optB88-vdW on rev-vdW-DF2 geometries predicts that an ordered monolayer of the phosphonic acid C8H19O3P (R-PO(OH)2 → RPO3* + H2, R = octyl) on bare Ni(111) (3.21 molecules per nm², 1 per cell) (remark: not checked against measurements; uncertain by about 0.2 μB) has a m_spin(coated FM slab) − m_spin(uncoated FM slab) of 0.4 μB per molecule.